| formula | space group | case | theory | E$_{vac}$ − E$_{F}$ [eV] |
|---|---|---|---|---|
| CuAl3 | P-3m1 | (10-10) surface, 7.3 Å film | DFT-PBEsol | 3.95 |
| PtSeTe | No. 156 | (11-20) surface plane, 9.8 Å slab | DFT (LDA) | 5.23 |